Simulation summary

[r²SCAN] NpMgPd6 (space group P4/mmm): d_NN(Mg–Pd) = 2.80 angstrom, shortest Pd–Pd distance = 2.80 angstrom, d_NN(Np–Pd) = 2.87 angstrom
[r²SCAN] Ba2TeO5 (space group C2): d_NN(Te–O) = 1.85 angstrom, d_NN(Ba–O) = 2.64 angstrom